First-principles data

formula	space group	case	measured	functional	calculated band gap [eV]
Ba3Sr2Pt	-	(100) film, about 9 Å thick (on the ordered crystal's own axes), with Rb for the outermost Ba	-	HSE	0.00
RbC	Pnma, #62	-	-	HISS+SOC	5.50
Ru3Pt3Ag4Cu4	P-1, #2	-	-	HSEsol	0.00
Y2GaTe	Cmcm, #63	(001) slab, 4.1 Å thick film	-	r2SCAN+SOC	0.00
Co3Pt3Ni	R3m, #160	-	-	GAM	0.00
Cs2RbGaF6	Fm-3m	(110) surface, 9.7 Å film	-	HISS	7.87
Gd2S3-type Y2O3	Pnma, #62	(001) slab, 6.4 Å thick film	bulk Y2O3 (Ia-3): band gap = 5.6 eV (approximate)	r2SCAN+rVV10	4.06
CdGePAs	I212121, #24	-	-	HSE	1.09
TaPt8	I4/mmm, #139	-	-	HISS	0.00
Ga4PAs2Sb	I-4, #82	-	-	SCAN	0.58
SiSe	Cmc21, #36	two-dimensional crystal, layer number N = 1	-	rVV10	0.74
Mg3ZnSeS2Te	Pmm2, #25	-	-	HSE	2.27
AgCuAl2S4	I-42m	-	-	HSE	2.58
CrMnAl2	P4mm, #99	-	-	HSEsol	0.00
Ag5Se2S	Imm2	(100) surface, 4.4 Å film	-	HSE	0.00
SrAu6Si	R-3m, #166	(10-10) slab, 5.8 Å thick film	-	HSE	0.00
BaCaMg2Bi4	Imma, #74	-	-	HSE	0.00
NaCP	Pmmn, #59	-	-	SCAN0	4.11
MoRhPt	I4mm, #107	(110) slab, 7.7 Å thick film	-	r2SCAN+SOC	0.00
LuTeH	P-6m2, #187	(11-20) slab, 9.6 Å thick film	-	GGA-PBEsol	1.29
NbVO5	P21/m, #11	(010) slab, 3.7 Å thick film	-	HSE	3.90
Ba4Mg4AsP3O2	Amm2, #38	-	-	HSE	1.00
SnSe3	P21/m, #11	-	-	r²SCAN	0.00
Rb3K5Pd4S4Se4	P1, #1	-	-	LDA	0.80
WTi2VC4	-	(11-20)-oriented film, around 8 Å in thickness	-	HSE	0.00
HfGe2BiO8	I-4m2	(100) surface, 6.8 Å film	-	HSEsol	0.00
Ta2CN	P3m1	(11-20) surface, 4.8 Å film	-	LDA	0.00
Sr2AlGeP	P21/m, #11	(010) slab, 16.9 Å thick film	-	HSE	0.81
Ca2LaTaO6	C2/m, #12	-	-	HSE	4.96
δ-Ni2Al3	-	-	-	rMS-RPBEl	0.00
Nb2Pd4InGa	Pmmm, #47	-	-	HSE	0.00
Ce2Pd4PtGa3	P-4m2, #115	-	-	GGA-PBEsol	0.00